cubic Sc₂O₃ in Ia-3, V_O-Mg_Sc associate, charge -1, on the Sc site with 6 O at 2.12 Å; r²SCAN (remark: such values missed their lab check, which had only other elements); initial-state Sc 2p binding-energy shift from the perfect crystal (mean over 2 atoms 2.5 Å from the defect's centre): -0.64 eV; initial-state Sc 2p binding-energy shift from the perfect crystal (one atom 2.8 Å from the defect's centre): -0.35 eV; initial-state Sc 2p binding-energy shift from the perfect crystal (one atom 3.5 Å from the defect's centre): -0.30 eV; initial-state Sc 2p binding-energy shift from the perfect crystal (one atom 4.0 Å from the defect's centre): -0.32 eV; initial-state Sc 2p binding-energy shift from the perfect crystal (one atom 4.1 Å from the defect's centre): -0.32 eV